Calculations on the reaction Si-O + H2 → Si-H + H-O of one molecule with one Si-O bond in methylated silica glass (SiCOH) with equal numbers of methyl groups and Si atoms (simulation cell Si22C22O33H66) (mean of representative bonds, n = 3) with r²SCAN+rVV10 (remark: this method missed its lab check on reaction energies; the glass is a bond-switching model) yield a ΔE_rxn (vs. free molecule + empty glass, negative = favourable) of 1.22 eV.
Calculations on the reaction Al(CH3CH(CH2)CH3)3Cl* + CoCl* → Al(CH3CH(CH2)CH3)2Cl* + Co(CH3CH(CH2)CH3)Cl* on Al/Co-terminated CoAl(110) with optB88-vdW//rev-vdW-DF2 (remark: this method puts whole depositions too far uphill; the program warned about an electronic state) yield a ΔE_rxn (species adsorbed separately) of -0.48 eV.